[r²SCAN+rVV10] Ba₂ZrOSe₃ in Immm, No. 71: number of electrons in occupied 4p states per Se atom = 5.1, normalized first moment of the occupied Se 4p projected density of states about the VBM = -1.70 eV
[r2SCAN] TaPt2Cu2 in C2/m: average volume per atom = 14 Å³ per atom